Computed values

DFT-r2SCAN run on Y2ZnSe (Cmcm) finished: field gradient Vzz (Zn) = -3.56 ×10²¹ V/m², field gradient's asymmetry (Zn) = 0.60, quadrupole coupling size (Zn) = 10.5 MHz, highest NQR line (Zn) = 2.97 MHz, field gradient Vzz (Se) = -3.44 ×10²¹ V/m², field gradient's asymmetry (Se) = 0.49
r²SCAN+rVV10 run on CHAgO2 (Pccn, orthorhombic) finished: electrons per atom (filled shells, O 2p) = 4.7, band centre from the valence band top (filled shells, O 2p) = -4.81 eV
DFT-r2SCAN run on NaAlSi (P4/nmm, tetragonal) finished: states at the Fermi level per eV per atom of its element (Al 3p) = 0.021, states at the Fermi level per eV per atom of its element (Si 3p) = 0.28
r²SCAN+rVV10 run on Al2Se3 (I41md, tetragonal) finished: distance to the next valence band = 0.00 eV
DFT-r2SCAN run on BaPt(AsO4)2 (P-3, trigonal) finished: electrons per atom (filled shells, Ba 5p) = 6.0, band centre from the valence band top (filled shells, Ba 5p) = -10.74 eV, electrons per atom (filled shells, Pt 5d) = 7.6, band centre from the valence band top (filled shells, Pt 5d) = -3.38 eV, electrons per atom (filled shells, As 4s) = 0.6, band centre from the valence band top (filled shells, As 4s) = -9.01 eV
DFT-r2SCAN run on Ti3Al (Pmmn, orthorhombic) finished: formation energy = -0.28 eV per atom [measured: Ti3Al (ε): formation enthalpy -110 kJ/mol]
r²SCAN+rVV10 run on C8H14K2O12 (P21/c) finished: distance to the next valence band = 0.00 eV
r²SCAN+U run on K2FeCl2F2 (C2/m) finished: site moments (Fe) = 3.33 μB, site moments (Cl) = 0.05 μB, site moments (F) = 0.05 μB
r²SCAN+rVV10 run on RbLuZnSe3 (Cmcm, orthorhombic) finished: electrons per atom (filled shells, Rb 4p) = 6.0, band centre from the valence band top (filled shells, Rb 4p) = -10.56 eV, electrons per atom (filled shells, Lu 5d) = 2.0, electrons per atom (filled shells, Lu 4f) = 14, band centre from the valence band top (filled shells, Lu 4f) = -4.29 eV, electrons per atom (filled shells, Zn 3d) = 10
DFT-r2SCAN run on MgAu7 (Fm-3m, cubic) finished: reflectance (450 nm) = 46 %, reflectance (550 nm) = 61 %, reflectance (633 nm) = 87 %, reflectance (650 nm) = 88 %
DFT-r2SCAN run on SmCrGe3 (P63/mmc) finished: elastic constant (C11) = 178 GPa, elastic constant (C12) = 73.4 GPa, elastic constant (C13) = 35.4 GPa, elastic constant (C33) = 134 GPa, elastic constant (C44) = 45.5 GPa
DFT-r2SCAN run on Ca3Al3P (P21/m) finished: resistivity times mean free path along worst axis = 186 ×10⁻¹⁶ Ω m²
DFT-HSE06 run on C20H14F2 (P21/c, monoclinic) finished: calculated band gap = 3.12 eV
DFT-r2SCAN run on Ti6InC (R-3, rhombohedral) finished: elastic constant (C15) = -17.3 GPa
DFT-r2SCAN run on TlScSeS (R3m, rhombohedral) finished: r2SCAN gap without the coupling = 0.75 eV
DFT-r2SCAN run on LaBO3 (Cmcm, orthorhombic) finished: formation energy = -3.32 eV per atom
DFT-r2SCAN run on CsCl-type YbRu finished: elastic constant (C11) = 200 GPa, elastic constant (C12) = 76.8 GPa, elastic constant (C44) = 40.9 GPa
r²SCAN+rVV10 shifted to the HSE06 gap run on SrCaI2Br2 (C2/m, monoclinic) finished: onset of direct absorption at 1 per μm = 5.20 eV, calculated onset above band gap = 0.29 eV, onset of direct absorption at 10 per μm = 5.56 eV, direct absorption at 589 nm = 0.00 per μm, efficiency of an ideal solar cell 0.5 μm thick by direct absorption = 0.0 %
r²SCAN+rVV10 run on C9H4Br3N (P21/c) finished: formation energy = 0.08 eV per atom
DFT-r2SCAN run on Sc3GaO6 (Cmc21, orthorhombic) finished: electrons per atom (filled shells, Sc 3d) = 1.2, band centre from the valence band top (filled shells, Sc 3d) = -2.46 eV, electrons per atom (filled shells, Ga 4s) = 0.5, band centre from the valence band top (filled shells, Ga 4s) = -5.32 eV, electrons per atom (filled shells, Ga 4p) = 0.8, band centre from the valence band top (filled shells, Ga 4p) = -3.35 eV
DFT-r2SCAN run on La2Pd2GeAs (P-6m2) finished: states at the Fermi level = 0.52 per eV per atom
DFT-r2SCAN run on CoIr2Ga4 (R-3m, rhombohedral) finished: plasma frequency = 5.28 eV, rms Fermi velocity = 6.29 ×10⁵ m/s, resistivity times mean free path = 12.0 ×10⁻¹⁶ Ω m², lowest plasma frequency = 3.51 eV, highest plasma frequency = 5.97 eV, resistivity times mean free path along best axis = 9.63 ×10⁻¹⁶ Ω m²
DFT-r2SCAN run on TaNb8 (I4/mmm) finished: bulk modulus = 178 GPa
DFT-r2SCAN run on Sr2IrPt3Ge4 (P-4m2, tetragonal) finished: plasma frequency = 4.21 eV, rms Fermi velocity = 5.85 ×10⁵ m/s, resistivity times mean free path = 17.1 ×10⁻¹⁶ Ω m², lowest plasma frequency = 1.60 eV, highest plasma frequency = 5.03 eV, resistivity times mean free path along best axis = 11.9 ×10⁻¹⁶ Ω m²